DFT results

RPBE//r²SCAN+rVV10 gives the reaction Ga* + F* + SiCl4(g) → GaCl* + SiFCl3(g) at a top Ga atom (originally bonded to 5 F) on GaF3(01-12) at its fivefold site (2.01 nm² cell) (remark: not checked against measurements; a state may be metastable) a reaction energy of the ligand's uptake of -0.29 eV.
RPBE//r²SCAN+rVV10 predicts that the reaction Hf(CH3)* + F* + Al(CH3)3(g) → Hf(CH3)2* + AlF(CH3)2(g) at a top Hf atom (originally bonded to 5 F and 1 O) on amorphous HfO₂ (6.7 F nm⁻²) (surface unit cell of 1.19 nm²) (remark: not checked against measurements; a state may be metastable; one patch of a glass that a learned potential made; the surface is metastable, as it has a lower form) has a reaction energy of the ligand's uptake of 0.71 eV.
ωB97M-V//r²SCAN+rVV10 predicts that the reaction Al* + F* + Hacnac(g) → Al(acnac)* + HF(g) (acnac = 4-iminopent-2-en-2-olate) at a top Al atom (originally bonded to 3 O and 3 F) on F-terminated α-Al₂O₃(0001) (15.3 F/nm²) (surface unit cell of 1.37 nm²) (remark: not checked against measurements) has a reaction energy of the ligand's uptake of 1.45 eV.
HSE06-D3(BJ)//r²SCAN+rVV10 gives the reaction Si* + CH3SH(g) → Si(SCH3)* + H* (on O) at a top Si atom (originally bonded to 4 O) on amorphous SiO₂ with 1.4 free OH per nm² (surface unit cell of 1.45 nm²) (remark: not checked against measurements; one patch of a glass that a learned potential made; the site is in a strained three-membered ring; the surface is metastable, as it has a lower form) a reaction energy of the ligand's uptake of -1.28 eV.
rev-vdW-DF2//r²SCAN+rVV10 gives the reaction Ni* + F* + CH4(g) → Ni(CH3)* + HF(g) at a top Ni atom (originally bonded to 5 F) on NiF₂(110) slab (surface unit cell of 1.20 nm²) (remark: not checked against measurements) a reaction energy of the ligand's uptake of 1.83 eV.
HSE06-D3(BJ)//r²SCAN+rVV10 predicts that the reaction HfCl3* + F* + HCl(g) → HfCl4* + HF(g) at a top Hf atom (originally bonded to 6 F) on HfF₄(100) slab (surface unit cell of 1.52 nm²) (remark: not checked against measurements; a state may be metastable) has a reaction energy of the ligand's uptake of 0.70 eV.
HSE06-D3(BJ)//r²SCAN+rVV10 predicts that the reaction Hf* + F* + SiH4(g) → HfH* + SiH3F(g) at a top Hf atom (originally bonded to 6 F) on HfF₄(100) slab (surface unit cell of 1.52 nm²) (remark: not checked against measurements) has a reaction energy of the ligand's uptake of 1.08 eV.
RPBE//r²SCAN+rVV10 gives the reaction Ga(NMe2)* + F* + Ga(NMe2)3(g) → Ga(NMe2)2* + GaF(NMe2)2(g) at a top Ga atom (originally bonded to 3 F and 2 O) on fluorinated β-Ga₂O₃ (010) surface with an F coverage of 11.6 nm⁻² (surface unit cell of 1.37 nm²) (remark: not checked against measurements; a state may be metastable; the surface is metastable, as it has a lower form) a reaction energy of the ligand's uptake of 0.21 eV.
RPBE//r²SCAN+rVV10 gives the reaction ZrCl2* + F* + HCl(g) → ZrCl3* + HF(g) at a top Zr atom (originally bonded to 6 F) on glassy ZrF₄ (surface unit cell of 1.39 nm²) (remark: not checked against measurements; a state may be metastable; one site of one small amorphous model) a reaction energy of the ligand's uptake of 1.15 eV.
RPBE//r²SCAN+rVV10 gives the reaction In* + F* + Hhfac(g) → In(hfac)* + HF(g) at a top In atom (originally bonded to 6 F) on InF3(01-12) (1.17 nm² cell) (remark: not checked against measurements) a reaction energy of the ligand's uptake of 0.58 eV.
r²SCAN+rVV10 gives the reaction Sc* + HCOOH(g) → Sc(HCOO)* + H* (on O) at a top Sc atom (originally bonded to 5 O) on clean bixbyite Sc₂O₃(111) (surface unit cell of 1.67 nm²) (remark: not checked against measurements; a state may be metastable) a reaction energy of the ligand's uptake of -2.40 eV.
ωB97M-V//r²SCAN+rVV10 gives the reaction Zr(OCH3)3* + F* + CH3OH(g) → Zr(OCH3)4* + HF(g) at a top Zr atom (originally bonded to already come out onto the surface, 6.4 Å from its site, and has 6 F) on fluorinated m-ZrO₂(-111) with 18.0 F/nm² (restructured surface, 1.33 nm² supercell) (remark: not checked against measurements; includes a rearrangement of the surface; the surface has many rebuilt forms, and lower ones may exist; the surface is metastable, as it has a lower form) a reaction energy of the ligand's uptake of 0.24 eV.
HSE06-D3(BJ)//r²SCAN+rVV10 gives the reaction Zn(NMe3)* + NMe3(g) → Zn(NMe3)2* at a top Zn atom (originally bonded to 4 Cl) on δ-ZnCl2(100) (1.82 nm² cell) (remark: not checked against measurements; a state may be metastable; includes a rearrangement of the surface) a reaction energy of the ligand's uptake of -0.22 eV.
rev-vdW-DF2//r²SCAN+rVV10 predicts that the reaction Sn(CH3)* + F* + CH4(g) → Sn(CH3)2* + HF(g) at a top Sn atom (originally bonded to 6 F) on SnF₄(001) slab (surface unit cell of 1.65 nm²) (remark: not checked against measurements; a state may be metastable) has a reaction energy of the ligand's uptake of 1.88 eV.
ωB97M-V//r²SCAN+rVV10 gives the reaction AlI2* + F* + SiI4(g) → AlI3* + SiFI3(g) at a top Al atom (originally bonded to 5 F) on glassy AlF₃ (surface unit cell of 1.39 nm²) (remark: not checked against measurements; a state may be metastable; one site of one small amorphous model) a reaction energy of the ligand's uptake of 0.95 eV.
rev-vdW-DF2//r²SCAN+rVV10 gives the reaction SnH2* + F* + SiH4(g) → SnH3* + SiH3F(g) at a top Sn atom (originally bonded to 5 O and 1 F) on SnO₂(110) (rutile, fluorinated, F coverage 9.3 nm⁻²) (surface unit cell of 1.29 nm²) (remark: not checked against measurements; a state may be metastable; sensitive to the slab's thickness) a reaction energy of the ligand's uptake of 0.58 eV.
rev-vdW-DF2//r²SCAN+rVV10 gives the reaction YCl* + F* + HCl(g) → YCl2* + HF(g) at a top Y atom (originally bonded to 3 O and 3 F) on fluorinated (111) facet of bixbyite Y₂O₃ carrying 3.1 F per square nanometre (surface unit cell of 1.94 nm²) (remark: not checked against measurements; a state may be metastable) a reaction energy of the ligand's uptake of 0.10 eV.
ωB97M-V//r²SCAN+rVV10 predicts that the reaction SrH* + F* + SiH4(g) → SrH2* + SiH3F(g) at a top Sr atom (originally bonded to 7 F) on SrF₂(111) slab (surface unit cell of 1.29 nm²) (remark: not checked against measurements) has a reaction energy of the ligand's uptake of 1.30 eV.
HSE06-D3(BJ)//r²SCAN+rVV10 predicts that the reaction Pb* + F* + CH3OH(g) → Pb(OCH3)* + HF(g) at a top Pb atom (originally bonded to 7 F) on β-PbF₂(111) surface (surface unit cell of 1.35 nm²) (remark: not checked against measurements) has a reaction energy of the ligand's uptake of 0.85 eV.
rev-vdW-DF2//r²SCAN+rVV10 gives the reaction Zn* + F* + Sn(acac)2(g) → Zn(acac)* + SnF(acac)(g) at a top Zn atom (originally bonded to 5 F) on ZnF₂(110) slab (surface unit cell of 1.65 nm²) (remark: not checked against measurements) a reaction energy of the ligand's uptake of -0.51 eV.
ωB97M-V//r²SCAN+rVV10 gives the reaction La* + Cl* + CH3COOH(g) → La(CH3COO)* + HCl(g) at a top La atom (originally bonded to 8 Cl) on LaCl₃(10-10) slab (surface unit cell of 1.96 nm²) (remark: not checked against measurements) a reaction energy of the ligand's uptake of -0.41 eV.
ωB97M-V//r²SCAN+rVV10 gives the reaction La* + F* + CH3OH(g) → La(OCH3)* + HF(g) at a top La atom (originally bonded to 9 F) on LaF₃(0001) slab (surface unit cell of 1.33 nm²) (remark: not checked against measurements) a reaction energy of the ligand's uptake of 0.52 eV.
r²SCAN+rVV10 predicts that the reaction Li* + F* + HCl(g) → LiCl* + HF(g) at a top Li atom (originally bonded to 5 F) on LiF(100) slab (surface unit cell of 1.18 nm²) (remark: not checked against measurements) has a reaction energy of the ligand's uptake of 0.29 eV.
RPBE//r²SCAN+rVV10 predicts that the reaction In(NMe2)2* + F* + HNMe2(g) → In(NMe2)3* + HF(g) at a top In atom (originally bonded to 3 O and 3 F) on fluorinated (111) facet of bixbyite In₂O₃ carrying 3.4 F per square nanometre (surface unit cell of 1.78 nm²) (remark: not checked against measurements; a state may be metastable) has a reaction energy of the ligand's uptake of 2.12 eV.